r²SCAN run on Ti₈In₂C₃N₃ (space group P3̄m1) finished: interband part of Im ε(ω) at a photon energy of 3 eV = 13, interband part of Im ε(ω) at a photon energy of 5 eV = 9.5
r²SCAN run on FeNiIr₄Ga₂ (space group P4/mmm) finished: interband part of Im ε(ω) at a photon energy of 3 eV = 19, interband part of Im ε(ω) at a photon energy of 5 eV = 8.1